## (010)-oriented LaAuS2 surface (C2/m), 4.6 Å thick
r²SCAN results
electron affinity: 3.14 eV